- In3GaTe4 [P3m1], neutral In vacancy (site 1 of 3), 32-atom cell, from the pure elements: PBE+D3(BJ) formation energy 2.02 eV